Calculated properties

Within DFT-PBEsol, the band of the C-H stretch of CH2 bonded to C and N (mixed with the symmetric C-H stretch of CH3 bonded to N; the lower in wavenumber of 2 such; one mode per cell) at the reacting site after the step O-H* + Hf(NEtMe)4 → O-Hf(NEtMe)3* + HNEtMe on Ge(100)-(2×1), with one OH and one H on each dimer, and every OH on the same side of the row (1.3 nm² cell) (remark: the product may have lower forms) is found to have a mean bond distance of the stretching bonds of 1.114 Å. an N dangling bond (backed by two Si) near the interface of Si₂N₂O on Si(001) (3.2 Å from interface 2 on the amorphous Si₂N₂O side) was studied in DFT (r2SCAN) (remark: one site in one model; shallow levels aren't counted), where its stable charge q for EV ≤ EF ≤ EC of Si equals -1 e. A Si atom (bonded to 4 O at 1.61 to 1.62 Å; 4.2 Å from the defect's centre; 5.1 Å into the amorphous SiO2 from the interface at the C face (000-1) of 4H-SiC) at interstitial H (charge +1; 3.8 Å into the amorphous SiO2 from the interface at the Si face (0001) of 4H-SiC) in a stack of SiO₂/4H-SiC (polar faces) was studied in PBEsol ΔSCF on HSE06 geometries (remark: atoms' shifts narrowly missed their lab check; one small model of the interface; a bond of the stack has broken; the frozen core made Si's shifts 12% too large in test molecules), where its Si 2p binding energy shift with respect to the same atom without the defect equals 0.43 eV, its Si 2p core-level shift in the initial-state approximation, with respect to the same atom in the absence of the defect equals 0.46 eV and its final-state contribution to the Si 2p core-level shift relative to the same atom without the defect equals -0.03 eV. Within r2SCAN+rVV10, GeH₄ on Mo(110) bearing a (2×1) half layer of O at threefold sites (adsorbed without dissociation, 0.89/nm²) (remark: at best metastable, as a reacted form is lower in r2SCAN+rVV10) is found to have an energy cost of deforming the surface to its adsorbed geometry of 0.08 eV, a distortion energy of the adsorbate, E_dist,ads of 0.13 eV, an E_int between the deformed adsorbate and surface of -0.69 eV, a ΔEc,nl on adsorption (nonlocal dispersion term) of -0.25 eV, a change in zero-point energy upon adsorption of 0.02 eV and an ω_max of the adsorbate (harmonic) of 2207 1/cm. Within r2SCAN+rVV10, a cluster of 5 Pt atoms on TiN(111) where the next N layer is replaced in full by NH (non-reacted adsorption configuration) (remark: this method missed its lab check; a lower flat form between the capping groups may have been missed; a larger cell may hold a lower, longer shape; rests on an intact structure that is metastable against reacting with the surface; an idealized termination) is found to have an energy of the heaped or upright form less the flat-lying form of -1.00 eV. Within PBEsol + dilute-defect thermodynamics with r2SCAN vibrations, a lattice vacancy in cubic Ir [Fm3̄m] (remark: the same calculation in r2SCAN missed its lab check on diffusion in compounds, but not in pure metals) is found to have a log10 of the equilibrium defect concentration per lattice site at 400 °C of -13.0. the eighth transition state in the aqueous cleavage of the Si-N bond of Si(NH2)3-N(CH3)SiH3 (a cluster model of SiCN) by water (helped by H3PO4) (3 further explicit waters, etchant at 1 mol/L, associative path; at this point: H transfer) was studied in B3LYP-D4/C-PCM, where its Si–N(leaving group) distance equals 1.822 Å and its magnitude of the imaginary vibrational frequency equals 1028 1/cm. The reaction Mo(MeCp)(CO)2(NO) → Mo(MeCp)(CO)(NO)* + CO (Mo(MeCp)(CO)2(NO) = dicarbonyl(methylcyclopentadienyl)(nitrosyl)molybdenum) at a full inhibitor layer of aniline (bound by aniline + OH* → C6H6N* + H2O; 4.5 per nm²), less one molecule per cell, on amorphous Al₂O₃ with 7.2 OH/nm² (1.11 nm² periodic slab model) was studied in HSE06-D3(BJ)//r2SCAN+rVV10 (remark: not checked against measurements; a higher saddle may lie on the way; from a constrained structure, not a true saddle; one patch of a glass that a learned potential made; the constraint may raise the top; the slab has a lower form; the true top may be higher), where its TS energy relative to separated reactants equals 2.98 eV, its surface reaction barrier starting from the adsorbed state equals 3.66 eV and its change in transition-state energy on inhibition, inhibited minus uninhibited, most favourable site on each surface equals 2.85 eV. The reaction Zr* + 2 Ga(CH3)3(g) → [2 Ga in Zr's place, with 2 CH3 adsorbed]* + Zr(CH3)4(g) at a top Zr atom (originally bonded to 6 O) on clean monoclinic ZrO₂(1̄11) surface (in-plane supercell area: 1.33 nm2) was studied in RPBE//r2SCAN+rVV10 (remark: not checked against measurements), where its reaction energy ΔE of the surface conversion equals 4.14 eV. Hf₀.₅Zr₀.₅O₂:Ti (Pca2₁, Ti on 9.38% of cation sites) (stress-free, one SQS (Zr₁₅Hf₁₄Ti₃O₆₄), homogeneous switching, polar layers become spacers and spacers become polar) was studied in DFT (LDA) (remark: not checked against measurements), where its E_reversed − E_initial (dopants fixed in place) equals 0.3 meV per formula unit and its c-axis spontaneous polarization, half the polarization change on switching equals 56.5 μC cm⁻². Within r2SCAN ΔSCF on r2SCAN+rVV10 geometries, a surface Ti atom (bonded to H and 8 Si, and to C and Al of the adsorbate; 0.1 Å above the adsorbate-free surface's top heavy atom) beside intact adsorbed AlEt3 on bare C54-TiSi2(001) (coverage 0.64 per nm²) (remark: its lab check passed, but had no case like this; the thin slab distorts; the surface is metastable, as it has a lower form; its calibration, in a metal, may not carry over) is found to have a Ti 2p3/2 core-level binding energy (CLBE, Fermi-level reference, aligned to one measured peak) of 454.07 eV. Within ωB97X-D3(BJ), gaseous Ge(CH2Ph)Cl3 (name: (benzyl)trichlorogermane) is found to have a vibrational zero-point energy of 3.394 eV. missing O atom with F added, near the boundary of amorphous Al₂O₃ on amorphous In₃GaZn₂O₈ (0.6 Å from interface 2 on the amorphous In₃GaZn₂O₈ side) was studied in DFT (r2SCAN) (remark: one site in one model; not checked against measurements), where its binding energy of F relative to a free F atom (positive if bound), charge state +1 before and after binding equals 6.90 eV. amorphous indium gallium magnesium oxide with In:Ga:Mg = 1:1:1 was studied in HISS (remark: a learned potential made the glass; not checked against measurements; larger cells give narrower gaps), where its calculated band gap including tail states equals 3.87 eV. Within r2SCAN+rVV10, AlMe3 adsorbed on bare WC(0001), ending in W (adsorbed without dissociation, 1.14/nm²) (remark: this method missed its lab check; at best metastable, as a reacted form is lower in r2SCAN+rVV10) is found to have an adsorption energy referenced to ½ (AlMe3)2 of -1.80 eV. Within r2SCAN+rVV10, t-phase ZrO₂ (space group P42/nmc) with 3.12 cation% Si (relaxed lattice parameters and positions (zero stress), one Zr₃₁SiO₆₄ SQS, no configurational averaging) is found to have a density of 6.026 g/cc and an effective infrared-active mode frequency of 228 1/cm. C₂H₄NO₂⁻ dissolved in water (singlet, protonated at amide N; ligand, in any protonation state: acetohydroxamate) was studied in ωB97M-V/SMD//B3LYP-D4 with no outer waters, where its HOMO energy equals -7.599 eV, its lowest virtual orbital energy εL (possibly a diffuse state) equals 1.267 eV, its solvation free energy (continuum model) equals -333.8 kJ mol⁻¹ and its dipole moment in the center-of-mass frame equals 9.91 D. The reaction Cr* + Al(CH3)3(g) → [1 Al in Cr's place]* + Cr(CH3)3(g) at a top Cr atom (originally bonded to 5 O) on bare Cr2O3(01-12) (1.32 nm² cell) was studied in HSE06-D3(BJ)//r2SCAN+rVV10 (remark: not checked against measurements), where its reaction energy ΔE of the surface conversion equals 0.28 eV. the decomposition of surface-bound CH₂CHCH₂ to surface-bound CH₂CHCH and hydrogen adatom on Rh(211) was studied in RPBE//rev-vdW-DF2 (remark: not checked against measurements), where its ΔE_rxn (species adsorbed separately) equals 0.57 eV. Within r2SCAN ΔSCF, an In atom (with a share of the trapped electrons; neighbours O at 2.19, 2.21, 2.22, 2.34 and 2.52 Å; nearest metal In at 2.66 Å; 4.64 Å from the defect) at an O vacancy holding one H (charge -1; as H on metal; the missing O was bonded to 1 In, 1 Ga and 1 Zn; nearest metals Zn at 1.5 Å, Ga at 2.0 Å, In at 2.8 Å, In at 3.2 Å and Ga at 3.3 Å) in InGaZnO₄ (amorphous, quench rate = 270 K/ps) (remark: not checked against measurements; a learned potential made the glass; it may ionize in a larger cell; metals trap two of the electrons, and in HSE06 such forms are almost never as stable as charge +1; without the cell's charged background, about 0.2 eV higher per unit of positive charge) is found to have an indium 3d core-level binding energy minus its mean value in the film without defects of -0.44 eV. Within HSE06 on r2SCAN geometries, slip by 1/6[11-2] on (111) in AlAs [F-43m] (in the glide set, with 10×10²⁰ free electrons per cm³) (remark: not checked against measurements) is found to have an unstable SFE with out-of-plane relaxation only of 1335 mJ/m² and a generalized stacking fault energy (GSFE) at the end of the slip path, relaxed only normal to the fault plane of 53.0 mJ/m². An In atom (bonded to 6 O; 3.56 Å from the defect) at interstitial H (charge -1; as H on metal; nearest metals In at 1.8 Å, Zn at 1.8 Å, Ga at 2.8 Å, In at 2.9 Å and Zn at 3.0 Å) in amorphous In-Ga-Zn oxide (In:Ga:Zn = 4:2:3) was studied in DFT (r2SCAN) (remark: not checked against measurements; a learned potential made the glass; usually not the lowest form at this charge; without the cell's charged background, about 0.2 eV higher per unit of positive charge; with the core hole its sign may differ), where its In 1s XPS binding energy shift (initial-state approximation) referenced to the mean of all In sites in the defect-free film equals -0.25 eV and its In 1s binding energy shift without final-state effects, relative to the same atom in the absence of the defect equals -0.20 eV. Atomic site-swapping disorder in tetragonal Al₃Zr [I4/mmm] (D023 phase, LRO parameter η = 0.90, with 1 fully ordered and 0 fully disordered) was studied in DFT-PBEsol, where its r.m.s. atomic displacement √⟨u²⟩ relative to the lattice sites equals 0.06 Å and its largest principal strain against the perfect crystal at equal volume (in any cell, uncertain by up to 2 points) equals 1.1 %. Within harmonic transition-state theory on rev-vdW-DF2, the reaction Ta((CH3)3CN)(NH2)* → Ta((CH3)3CNH)(NH)* on N-terminated ε-TaN(10-11) (remark: this method missed its lab check on barriers) is found to have a log10 of the rate constant of the forward reaction in s⁻¹ at 200 °C of -6.7, a log10 of the rate constant of the forward reaction in s⁻¹ at 300 °C of -3.4, a log10 of the rate constant of the forward reaction in s⁻¹ at 400 °C of -1.0 and a decadic logarithm of the backward rate coefficient in s⁻¹ at 300 °C of -1.9.